{"compound": "Sr2CdTeO6", "space_group": "C2/m, monoclinic", "system": "Li_i× center, 30-atom host supercell", "method": "r²SCAN", "largest displacement of a host atom [Å]": 0.454}
{"compound": "BaAgAlH6", "space_group": "F-43m, cubic", "system": "Al_i× center, 36-atom host supercell", "method": "PBEsol", "remark": "doubtful: a label or description may not fit the structure that was computed", "largest displacement of a host atom [Å]": 2.988}
{"compound": "beryllium oxide", "space_group": "Pm-3n, cubic", "system": "O_i× center, 48-atom host supercell", "method": "HSE06", "largest displacement of a host atom [Å]": 0.691}
{"compound": "La2HfO5", "space_group": "C2/c, monoclinic", "system": "Hf_i× center, 48-atom host supercell", "method": "HSE06", "largest displacement of a host atom [Å]": 1.115}
{"compound": "NiZnAs", "space_group": "P4/nmm, tetragonal", "system": "Ni_i× center, 24-atom host supercell", "method": "r²SCAN", "largest displacement of a host atom [Å]": 0.143}
{"compound": "IrCoNi2Al4", "space_group": "R-3m, rhombohedral", "system": "Va_Ir× center, 32-atom host supercell", "method": "r²SCAN", "largest displacement of a host atom [Å]": 0.085}
{"compound": "CsRb2BiF6", "space_group": "R3, rhombohedral", "system": "H_i× center, 40-atom host supercell", "method": "PBEsol", "largest displacement of a host atom [Å]": 2.003}
{"compound": "Zr3NbC4", "space_group": "Cmmm", "system": "neutral H interstitial, 32-atom cell", "method": "r²SCAN", "largest displacement of a host atom [Å]": 0.089}
{"compound": "Pb7S3Se3Te", "space_group": "P1, triclinic", "system": "Te_i× center, 28-atom host supercell", "method": "HSE06", "largest displacement of a host atom [Å]": 1.460}
{"compound": "Mg3CdZn4S8", "space_group": "Cm, monoclinic", "system": "S_i× center, 32-atom host supercell", "method": "r²SCAN", "largest displacement of a host atom [Å]": 1.027}
{"compound": "TiV2Sn", "space_group": "P42/mmc", "system": "neutral Sn-on-Ti antisite, 32-atom cell", "method": "r²SCAN", "largest displacement of a host atom [Å]": 0.172}
{"compound": "Mg4Ga2N", "space_group": "I4_1/amd, tetragonal", "system": "N_i× center, 28-atom host supercell", "method": "r²SCAN", "largest displacement of a host atom [Å]": 0.298}